| Compound | System | Method | Remark | Result |
|---|---|---|---|---|
| Ru(10-15) slab carrying adsorbed Ru(cyclo[CCHCHCHCH]) | - | rev-vdW-DF2 | - | sum of net atomic Bader charges over the adsorbate -0.42 e; ΔΦ_ads at an area of 1.35 nm² per adsorbate -0.38 eV; highest harmonic wavenumber of the adsorbate 3088 cm^-1 |
| Ir(acac)(CO) adsorbed on Al/Ir-terminated IrAl(110) | acac: acetylacetonate | rev-vdW-DF2 | - | sum of net atomic Bader charges over the adsorbate -1.62 e; ΔΦ_ads at an area of 1.79 nm² per adsorbate -0.45 eV; highest harmonic wavenumber of the adsorbate 3049 cm^-1 |
| InEt3 adsorbed on bare amorphous InGaZnO4 | coverage 0.86 per nm², intact | r2SCAN+rVV10 | one small patch, and a learned potential made the glass; at best metastable, as a reacted form is lower in r2SCAN+rVV10 | adsorbate charge state from Bader charge analysis (net charge, electron gain negative) 0.13 e; vacuum level shift ΔE_vac due to adsorption -0.63 eV |
| TaCpN(CO) adsorbed on N-terminated ε-TaN(10-11) | - | rev-vdW-DF2 | - | sum of net atomic Bader charges over the adsorbate -1.18 e; ΔΦ_ads at an area of 1.12 nm² per adsorbate -0.29 eV; highest harmonic wavenumber of the adsorbate 3164 cm^-1 |
| Ti(NMe2)4 adsorbed on bare β-Ga2O3(010) | coverage 0.73 per nm², intact | r2SCAN+rVV10 | partly dissociated, with a bond stretched by over 18%; the surface is metastable, as it has a lower form; a bond of the surface opens | adsorbate charge state from Bader charge analysis (net charge, electron gain negative) 0.38 e; vacuum level shift ΔE_vac due to adsorption -0.92 eV |
| H₂O/graphene (freestanding) | undissociated, 0.77 molecules/nm² | r2SCAN+rVV10 | - | adsorbate charge state from Bader charge analysis (net charge, electron gain negative) -0.01 e; ΔΦ -0.01 eV |
| CHCHCCC adsorbed on Ni/Si-terminated NiSi(111) | - | rev-vdW-DF2 | - | sum of net atomic Bader charges over the adsorbate -3.43 e; ΔΦ_ads at an area of 1.16 nm² per adsorbate -0.37 eV; highest harmonic wavenumber of the adsorbate 3041 cm^-1 |
| BuOH adsorbed on β-Si3N4(0001) with 6.0 F and 6.0 NH per nm² | undissociated, 0.67 molecules/nm² | r2SCAN+rVV10 | - | adsorbate charge state from Bader charge analysis (net charge, electron gain negative) 0.03 e; vacuum level shift ΔE_vac due to adsorption -0.31 eV |
| CCHCHCCHC on the (111) surface of rhodium precovered with 3.0 iodine atoms per nm² | slab area 1.01 × 10⁻¹⁴ cm² per cell | rev-vdW-DF2 | - | sum of net atomic Bader charges over the adsorbate -0.68 e; Δφ on adsorption -0.34 eV; highest harmonic wavenumber of the adsorbate 3080 cm^-1 |
| SiClCH₂CHCH₂/δ-Ni₂Si(100) (Ni-terminated, axes b < a < c) | - | rev-vdW-DF2 | - | sum of net atomic Bader charges over the adsorbate 0.02 e; ΔΦ_ads at an area of 1.05 nm² per adsorbate -0.39 eV; highest harmonic wavenumber of the adsorbate 3094 cm^-1 |
| cyclic C(CHCH)CHCHCHCH adsorbed on the Co(0001) surface | - | rev-vdW-DF2 | - | sum of net atomic Bader charges over the adsorbate -0.92 e; ΔΦ_ads at an area of 0.85 nm² per adsorbate -1.07 eV; highest harmonic wavenumber of the adsorbate 3085 cm^-1 |
| AlCl₃ adsorbed on bare Si(111), with adatoms and rest atoms (2×2) | undissociated, 0.65 molecules/nm² | r2SCAN+rVV10 | - | adsorbate charge state from Bader charge analysis (net charge, electron gain negative) -0.14 e; vacuum level shift ΔE_vac due to adsorption 0.92 eV |
| SiH2(NMe2)2 adsorbed on bare Cu(111) | undissociated, 1.14 molecules/nm² | r2SCAN+rVV10 | - | adsorbate charge state from Bader charge analysis (net charge, electron gain negative) -0.04 e; ΔΦ -1.42 eV |
| H atom adsorbed on Mo(110) at a C precoverage of 5.3 nm⁻² | slab area 1.12 × 10⁻¹⁴ cm² per cell | rev-vdW-DF2 | the surface itself rearranges; the layer rearranges into a lower form than its reference | sum of net atomic Bader charges over the adsorbate -0.47 e; Δφ on adsorption -0.01 eV; highest harmonic wavenumber of the adsorbate 1135 cm^-1 |
| CNH/HfSi(210) (Si termination, lattice parameters b < c < a) | - | rev-vdW-DF2 | - | sum of net atomic Bader charges over the adsorbate -1.61 e; ΔΦ_ads at an area of 1.07 nm² per adsorbate -0.13 eV; highest harmonic wavenumber of the adsorbate 3301 cm^-1 |
| H₂O adsorbed on the bare (0001) facet of Ti | undissociated, 0.84 molecules/nm² | r2SCAN+rVV10 | the slab's magnetism is unchecked; the slab's magnetism is probably much exaggerated; at best metastable, as a reacted form is lower in r2SCAN+rVV10; some Bader basins are ill defined | adsorbate charge state from Bader charge analysis (net charge, electron gain negative) -0.05 e |